First-principles data

According to DFT-r2SCAN, Ca2HfSnO6 (P2_1/c) has an E(VB) − E(VB−1) of 0.00 eV.
According to DFT-r2SCAN, LiAgBi2S4 (P2/m) has an E(VB) − E(VB−1) of 0.64 eV.
At the r2SCAN+rVV10 level, YCuMgTe3 (P21/m) shows an E(VB) − E(VB−1) of 0.37 eV.
According to DFT-r2SCAN, Lu2ZnS4 (Pnma) has an E(VB) − E(VB−1) of 0.00 eV.
At the DFT-r2SCAN level, Pm2ScRhO6 (P2_1/c) shows an E(VB) − E(VB−1) of 0.00 eV.
According to r2SCAN+rVV10, Rb3NaAg2Sb2 (Pm) has an E(VB) − E(VB−1) of 0.21 eV.
According to r2SCAN+rVV10, MgHgSe2 (C2/m) has an E(VB) − E(VB−1) of 0.15 eV.
According to r2SCAN+rVV10, Mg2Sn2AsP3 (C2) has an E(VB) − E(VB−1) of 0.04 eV.
At the r2SCAN+rVV10 level, Rb3La2YSe6 (C2/m) shows an E(VB) − E(VB−1) of 0.00 eV.
At the r2SCAN+rVV10 level, C15H13Cl3N3NdO (P-1) shows an E(VB) − E(VB−1) of 0.08 eV.
According to DFT-r2SCAN, KCa4(BO3)3 (Ama2) has an E(VB) − E(VB−1) of 0.03 eV.
According to DFT-r2SCAN, Sr3In(BO3)3 (R-3) has an E(VB) − E(VB−1) of 0.00 eV.
At the DFT-r2SCAN level, Ca2Mg3H10 (C2/m) shows an E(VB) − E(VB−1) of 0.29 eV.
According to DFT-r2SCAN, K2PtO3 (P6_3/mcm) has an E(VB) − E(VB−1) of 0.00 eV.
According to r2SCAN+rVV10, Na2WS4 (I-42m) has an E(VB) − E(VB−1) of 0.00 eV.
According to r2SCAN+rVV10, C4H6N3NaO6 (P2_1/c) has an E(VB) − E(VB−1) of 0.00 eV.